1. elementary step H2O* → OH* + H* on CH2CHCH2-covered Mo(321) with 2.7 preadsorbed CH2CHCH2 per nm², A = 1.11 nm²: harmonic transition-state theory on RPBE//rev-vdW-DF2 (remark: any barrier to entering the layer is left out) common logarithm of the reaction probability per surface collision from the gas phase at 300 °C, layer blocking not included -5.0
2. reaction RhCp(CO)2* → Rh(CO)2* + (Cp)* on Rh(211) precovered with 7.9 NH per nm², A = 1.78 nm²: harmonic transition-state theory on rev-vdW-DF2 (remark: this method missed its lab check on clean surfaces' barriers; may be too fast, as any rise to the separated fragments isn't counted) common logarithm of the reaction probability per surface collision from the gas phase at 300 °C, layer blocking not included 0.0
3. Zn(C2H5)2* → Zn(C2H5)* + C2H5* on iridium(111) with a preadsorbed acac layer of 3.1 acac per nm², 1.61 nm² cell, acac: acetylacetonate: harmonic transition-state theory on rev-vdW-DF2 (remark: this method missed its lab check on clean surfaces' barriers; the layer has a lower arrangement that the search missed; the layer rearranges into a higher form than its reference, and a lower one may exist; the search may have missed a lower arrangement of the layer; getting through the layer probably has a higher barrier; may be too fast, as any rise to the separated fragments isn't counted) common logarithm of the reaction probability per surface collision from the gas phase at 300 °C, layer blocking not included -7.3
4. reaction TiCpCl3* → Ti(cyclo[CCHCHCHCH])Cl3* + H* on Si-terminated C54-TiSi2(111) precovered with 3.7 N(CH3)2 per nm², A = 1.36 nm²: harmonic transition-state theory on RPBE//rev-vdW-DF2 (remark: the layer rearranges into a higher form than its reference, and a lower one may exist; may be too fast, as any rise to the separated fragments isn't counted) common logarithm of the reaction probability per surface collision from the gas phase at 300 °C, layer blocking not included -36.0
5. the reaction Ru(dmpd)2* → Ru(dmpd)* + dmpd* on Ru(0001) precovered with 1.3 dmpd per nm², 1.59 nm² cell, dmpd: 2,4-dimethylpentadienyl: harmonic transition-state theory on optB88-vdW//rev-vdW-DF2 (remark: the same calculation in rev-vdW-DF2 missed its lab check on clean surfaces' barriers; any barrier to entering the layer is left out; the saddle is mainly another motion than the bond's breaking; may be too fast, as any rise to the separated fragments isn't counted) common logarithm of the reaction probability per surface collision from the gas phase at 300 °C, layer blocking not included -3.3
6. the reaction SiH3CH3* → CH3* + SiH3* on Si-terminated CoSi2(111) precovered with 3.4 acac per nm², 1.49 nm² cell, acac: acetylacetonate: harmonic transition-state theory on r²SCAN+rVV10//rev-vdW-DF2 (remark: the same calculation in rev-vdW-DF2 missed its lab check on clean surfaces' barriers; the layer has a lower arrangement that the search missed; the surface itself rearranges; the layer rearranges into a higher form than its reference, and a lower one may exist; the barrier may be too low, as DFT didn't follow the whole path) common logarithm of the reaction probability per surface collision from the gas phase at 300 °C, layer blocking not included -9.4